- ordered W0.5Mo0.5Ge0.5Si1.5 (space group P4mm), biaxially strained by +2% in the (001) plane: LDA D(E) averaged from about 0.4 eV below to about 0.4 eV above EF 0.154 states/eV per atom
- TiAlSi (space group Fdd2): PBEsol D(E) averaged from about 0.4 eV below to about 0.4 eV above EF 0.773 states/eV per atom
- PtPdSi2 (space group P21/m), Ge substitutional on Si (site 1 of 2), at a (010) biaxial strain of -3% (ordered structure's axes), site fraction 1/16: r²SCAN+D3(BJ)-ATM D(E) averaged from about 0.4 eV below to about 0.4 eV above EF 0.212 states/eV per atom
- rocksalt HfC: LDA D(E) averaged from about 0.4 eV below to about 0.4 eV above EF 0.143 states/eV per atom